Calculated properties

InGaZnO4 in the amorphous state, O atom (bonded to 1 In, 1 Ga and 1 Zn; to 2 In, 1 Ga and 1 Zn without the defect; 1.71 Å from the defect) at interstitial H (charge -1; as a hydroxyl; nearest metals Zn at 2.4 Å, Zn at 2.5 Å, Zn at 2.6 Å, In at 2.6 Å and Ga at 2.8 Å) | r2SCAN meta-GGA (remark: not checked against measurements; a learned potential made the glass; it may ionize in a larger cell; metals trap two of the electrons, and in HSE06 such forms are almost never as stable as charge +1; without the cell's charged background, about 0.2 eV higher per unit of positive charge; with the core hole its sign may differ) | initial-state O 1s binding energy relative to the average for oxygen in the defect-free film: 0.23 eV | initial-state O 1s core-level binding energy shift relative to the same atom in the defect-free structure: -0.14 eV